We ran r2SCAN meta-GGA on cubic GaN and found that its formation energy is -0.6 eV per atom. Experiment gives GaN (P63mc) a formation enthalpy of -0.817 eV/atom (N2 equilibrium pressure).

We ran r2SCAN meta-GGA on the (001) surface of La2Ni2Ge in Immm (no spin) and found that its surface energy is 0.9 J/m².